We ran DFT-LDA on monoclinic Ti2VSe4Te2 (space group C2/m) and found that its magnetization M is 0.12 Bohr magnetons per atom.

When MnFeZn4 (space group P4/mmm) (-0.8% uniaxial strain along [100]) is calculated with GGA-PBEsol, the magnetization M is 0.80 Bohr magnetons per atom.

When Co2Ni2GeSi (space group P4mm) is calculated with GGA-PBEsol, the magnetization M is 0.11 Bohr magnetons per atom.

We ran HSE06 hybrid DFT on tetragonal InNiCoHf (space group I-4m2) and found that its magnetization M is 0.50 Bohr magnetons per atom.